First-principles data

Q: What does BEEF-vdW give for a neutral oxygen vacancy defect (v_O) (site 3 of 4) in LaTi2AlO6 (Pmc2_1) (40 atoms/cell)?
A: The average DOS within approximately ±0.4 eV of the Fermi level is 0.504 states/eV per atom.

Q: What does DFT-PBEsol give for Ge substituting for Si in Sc3SiC (Pm-3m) (1 in 7)?
A: The average DOS within approximately ±0.4 eV of the Fermi level is 0.429 states/eV per atom.

Q: What does DFT (LDA) give for a neutral native carbon interstitial (C_i) in Si3CGe2 (Imm2) (30 atoms/cell)?
A: The average DOS within approximately ±0.4 eV of the Fermi level is 0.113 states/eV per atom.

Q: What does DFT-PBEsol give for CoIr2Cu3Al3 (Fmm2)?
A: The average DOS within approximately ±0.4 eV of the Fermi level is 0.490 states/eV per atom and the excess enthalpy over a mechanical mixture of I4mm CoCuAl and I4mm IrCuAl is 5.706 meV/atom.